compound	space group	case	method	ionisation energy [eV]
orthorhombic Y2W3O12	Pbcn	(100) surface, ending in O over O and WO, from the bulk band edges	DFT-r2SCAN	8.5
Ag₃AuS₂ (022̄1) surface	R32, no. 155	outermost layer S, subsurface Ag, from the bulk band edges	DFT-r2SCAN	5.8